First-principles data

- W3N2 (R-3m): Meep, on r2SCAN wire-grid extinction ratio at 365 nm 31.6 dB, wire-grid transmittance at 365 nm 64 %
- Ta4Cu2O11 (#15), temperature: 300: Boltzmann equation in PET-MAD, on a structure that the potential relaxed and DFT didn't share of the lattice thermal conductivity that is tunnelling between modes at 300 K by the Boltzmann equation in a learned potential 47.12 %, share of the heat-carrying phonons' scattering that is by four-phonon collisions at 300 K by the Boltzmann equation in a learned potential 10.4 %, free path beyond which half of the heat is carried at 300 K by the Boltzmann equation in a learned potential 1.8 nm, lattice thermal conductivity along a at 300 K by the Boltzmann equation in a learned potential 1.37 W/(m K), lattice thermal conductivity along b at 300 K by the Boltzmann equation in a learned potential 1.29 W/(m K), lattice thermal conductivity along c at 300 K by the Boltzmann equation in a learned potential 1.84 W/(m K)
- Pt2GeP2S (#4): DFT-HSE06 theoretical band gap 1.42 eV
- Sc7O8 (#225), spin-orbit: if heavy: phonons alone in r2SCAN, at 300 K phonon-limited resistivity at 300 K in r2SCAN, with any correction for spin-orbit coupling 33.54 μΩ cm, mean free path of electrons at 300 K in r2SCAN, with any correction for spin-orbit coupling 4.4 nm
- Be5Si2N6 (C2): DFT-HSE06 net moment 0.00 μB per atom
- Ga2Te5 (C2/m): r2SCAN+rVV10 theoretical Kane energy of the transition across the least direct gap 0.11 eV
- (10-10) ordered Sr0.5Ca0.5In2SbAs surface (#164): r2SCAN+rVV10 work function 3.69 eV
- (10-12) Ag3Sr7 surface (#186): DFT-r2SCAN surface energy 0.46 J/m²
- ZrHfMgN3 (#44): DFT-r2SCAN bulk modulus 230 GPa
- In4Se2S (Pnnm), temperature: 300: Boltzmann equation in r2SCAN+rVV10 mean lattice thermal conductivity at 300 K by the Boltzmann equation in r2SCAN 0.96 W/(m K), lattice thermal conductivity in its worst direction at 300 K by the Boltzmann equation in r2SCAN 0.61 W/(m K), ratio of the best direction's lattice thermal conductivity to the worst's at 300 K by the Boltzmann equation in r2SCAN 2.36, mean width of the phonons, as a share of their frequency, at 300 K by the Boltzmann equation in r2SCAN 3.10 %, share of the lattice thermal conductivity that is tunnelling between modes at 300 K by the Boltzmann equation in r2SCAN 14.00 %
- K3Ni2SbO6 (P6322): r2SCAN+U energy of formation -1.61 eV per atom
- BeLiSb (#160): DFT-HSE06 theoretical band gap 1.49 eV
- Ga4Si3P3N13 (#218): DFT-r2SCAN net moment 0.00 μB per atom
- TbNd2Na2Te2Se3 (#160): DFT-r2SCAN (remark: 4f moments left out) net moment 0.00 μB per atom
- MgLa3 (#139): DFT-r2SCAN energy of formation -0.04 eV per atom
- Ta5W4B2 (P4/mbm), (103) surface: DFT-r2SCAN surface energy 3.03 J/m²